{"formula": "sulvanite-type Cu3S4Ta", "sg": "P-43m, cubic", "xc": "DFT (r2SCAN)", "calculated Kane energy of the transition across the least direct gap [eV]": 0.00}
{"formula": "trigonal AgCl6Rb2Rh", "sg": "P-3m1, trigonal", "xc": "r2SCAN+rVV10", "calculated Kane energy of the transition across the least direct gap [eV]": 0.00}
{"formula": "monoclinic Br4KOTa", "sg": "C2, monoclinic", "xc": "DFT (r2SCAN)", "calculated Kane energy of the transition across the least direct gap [eV]": 0.01}
{"formula": "Bi2Si3O9", "sg": "P63/m", "xc": "DFT (r2SCAN)", "calculated Kane energy of the transition across the least direct gap [eV]": 0.00}
{"formula": "orthorhombic La2O4Pt", "sg": "Cmce, orthorhombic", "case": "gap: HSE06, wavelength: 193, thickness: 500", "xc": "DFT (r2SCAN)", "calculated Kane energy of the transition across the least direct gap [eV]": 0.00}
{"formula": "ruarsite (AsRuS)", "xc": "DFT (r2SCAN)", "calculated Kane energy of the transition across the least direct gap [eV]": 0.43}
{"formula": "monoclinic Al7N8Y", "sg": "Cm, monoclinic", "xc": "DFT (r2SCAN)", "calculated Kane energy of the transition across the least direct gap [eV]": 0.11}
{"formula": "orthorhombic La2O5Sr2", "sg": "Cmcm, orthorhombic", "xc": "DFT (r2SCAN)", "calculated Kane energy of the transition across the least direct gap [eV]": 0.01}
{"formula": "CdTi2O5", "sg": "Cmcm", "case": "gap: HSE06, wavelength: 589, thickness: 500", "xc": "DFT (r2SCAN)", "calculated Kane energy of the transition across the least direct gap [eV]": 0.44}
{"formula": "Cd3Te2S", "sg": "Cc", "xc": "DFT (r2SCAN)", "calculated Kane energy of the transition across the least direct gap [eV]": 3.31}
{"formula": "hexagonal Al12CdO19", "sg": "P63/mmc, hexagonal", "case": "gap: HSE06, wavelength: 589, thickness: 500", "xc": "r2SCAN+rVV10", "calculated Kane energy of the transition across the least direct gap [eV]": 0.00}
{"formula": "CuNbO3F", "sg": "P-1", "xc": "r2SCAN+U", "calculated Kane energy of the transition across the least direct gap [eV]": 0.00, "calculated height of the onset of absorption above the band gap [eV]": 0.12, "birefringence at 589 nm": 0.426, "refractive index at 589 nm": 2.38}
{"formula": "monoclinic Cu2FeNa3O6", "sg": "C2/m, monoclinic", "xc": "r2SCAN+U", "calculated Kane energy of the transition across the least direct gap [eV]": 0.01, "calculated height of the onset of absorption above the band gap [eV]": 0.75, "birefringence at 589 nm": 0.500, "refractive index at 589 nm": 3.01}
{"formula": "monoclinic InS4Sb", "sg": "P2/m, monoclinic", "xc": "r2SCAN+rVV10", "calculated Kane energy of the transition across the least direct gap [eV]": 0.00}
{"formula": "orthorhombic BaCaSi", "sg": "Pnma, orthorhombic", "xc": "DFT (r2SCAN)", "calculated Kane energy of the transition across the least direct gap [eV]": 0.82}
{"formula": "orthorhombic Gd2O5Ti", "sg": "Pnma, orthorhombic", "xc": "DFT (r2SCAN)", "calculated Kane energy of the transition across the least direct gap [eV]": 0.37}
{"formula": "tetragonal BeMgSe2", "sg": "I-42d, tetragonal", "xc": "DFT (r2SCAN)", "calculated Kane energy of the transition across the least direct gap [eV]": 0.00}
{"formula": "cubic spinel Ga2O4Zn", "case": "gap: HSE06, wavelength: 589, thickness: 500", "xc": "DFT (r2SCAN)", "calculated Kane energy of the transition across the least direct gap [eV]": 9.28}
{"formula": "Nd3Cu3Sb4", "sg": "I-43d", "case": "gap: HSE06, wavelength: 589, thickness: 500", "xc": "DFT (r2SCAN)", "remark": "4f levels left out", "calculated Kane energy of the transition across the least direct gap [eV]": 0.21}
{"formula": "orthorhombic Al3N4Sc", "sg": "Pmn21, orthorhombic", "xc": "DFT (r2SCAN)", "calculated Kane energy of the transition across the least direct gap [eV]": 0.07}
{"formula": "Ga2SbAs", "sg": "I-42d", "case": "gap: HSE06, wavelength: 589, thickness: 500", "xc": "DFT (r2SCAN)", "calculated Kane energy of the transition across the least direct gap [eV]": 6.09}
{"formula": "monoclinic Cu2Ga2S3Te", "sg": "C2, monoclinic", "case": "gap: HSE06, wavelength: 589, thickness: 500", "xc": "r2SCAN+rVV10", "calculated Kane energy of the transition across the least direct gap [eV]": 1.71}
{"formula": "orthorhombic BeCdS2", "sg": "Pna21, orthorhombic", "case": "gap: HSE06, wavelength: 589, thickness: 500", "xc": "DFT (r2SCAN)", "calculated Kane energy of the transition across the least direct gap [eV]": 2.37}
{"formula": "KNaSe", "sg": "Pnma", "xc": "DFT (r2SCAN)", "calculated Kane energy of the transition across the least direct gap [eV]": 2.47}